DFT results

Within HSE06 on r²SCAN+rVV10 geometries, Sr/Zr co-doped BaTiO3 perovskite (4 Sr replacing Ba and 4 Zr replacing Ti per 8 f.u.) (single quasi-random supercell, zero stress) (remark: not checked against measurements) is found to have an energy with respect to 0.5 BaTiO3 + 0.5 SrZrO3 in their perovskite phases of 36.7 meV per formula unit.